Calculations on HfCa<sub>2</sub>GeO<sub>6</sub> (P2<sub>1</sub>/c) with r2SCAN yield a bulk modulus of 188 GPa.
Calculations on Be<sub>2</sub>NiV<sub>2</sub>Si (Cmcm) with r2SCAN yield a bulk modulus of 169 GPa.
Calculations on SiO<sub>2</sub> (silicon(IV) oxide) (Pna2<sub>1</sub>) with r2SCAN yield a bulk modulus of 19 GPa. Experimentally, SiO2 (amorphous, fused quartz) has a bulk modulus of 36.5 GPa.
Calculations on W<sub>4</sub>VTa<sub>4</sub>Ti (R-3m) with r2SCAN yield a bulk modulus of 225 GPa.
Calculations on SnNiHf<sub>10</sub>Sb<sub>4</sub> (I422) with r2SCAN yield a bulk modulus of 130 GPa.
Calculations on Cr (elemental chromium) (Pm-3n) with r2SCAN yield a bulk modulus of 275 GPa. Experiment gives Cr (bcc, Im-3m) a bulk modulus of 162 GPa (polycrystal).
With r2SCAN, we obtain for D022 TaAl3 (I4/mmm) a bulk modulus of 143 GPa.
With r2SCAN, we obtain for Sn<sub>4</sub>In<sub>3</sub>O<sub>12</sub> (R3) a bulk modulus of 179 GPa.
With r2SCAN, we obtain for ErPt6Ga (P4/mmm) a bulk modulus of 215 GPa.
With r2SCAN, we obtain for Pt3In2 (P63/mmc) a bulk modulus of 145 GPa.
Calculations on LuScO<sub>3</sub> (lutetium scandium oxide) (R3c) with r2SCAN yield a bulk modulus of 171 GPa.
With r2SCAN, we obtain for SnTh<sub>2</sub>O<sub>2</sub> (I4/mmm) a bulk modulus of 112 GPa.
With PBEsol, we obtain for W<sub>2</sub>TiC (P4/nmm) a bulk modulus of 274 GPa.
Calculations on CaTi3N4 (R-3m) with r2SCAN yield a bulk modulus of 238 GPa.
With r2SCAN, we obtain for Mo<sub>4</sub>Sr<sub>3</sub>O<sub>12</sub> (Im-3m) a bulk modulus of 198 GPa.
Calculations on Hf2OsZn (Fm-3m) with r2SCAN yield a bulk modulus of 176 GPa.
With r2SCAN, we obtain for PtRhFe<sub>5</sub>Mn (P4mm) a bulk modulus of 185 GPa.
Calculations on ErTaIr6 (P4/mmm) with r2SCAN yield a bulk modulus of 282 GPa.
With r2SCAN, we obtain for FeMnB<sub>2</sub> (Pmc2<sub>1</sub>) a bulk modulus of 192 GPa.
Calculations on Ta3V2Cr4 (Imma) with PBEsol yield a bulk modulus of 246 GPa.
Calculations on Ta2Nb4SnC2P3 (P-6m2) with r2SCAN yield a bulk modulus of 198 GPa.
Calculations on InSbO<sub>4</sub> (indium antimonate) (I4<sub>1</sub>md) with r2SCAN yield a bulk modulus of 187 GPa.
Calculations on Os<sub>2</sub>TaZr<sub>3</sub>Hf<sub>3</sub> (I4mm) with r2SCAN yield a bulk modulus of 139 GPa.
Calculations on ZrGd<sub>3</sub>O (Pm-3m) with r2SCAN yield a bulk modulus of 64 GPa.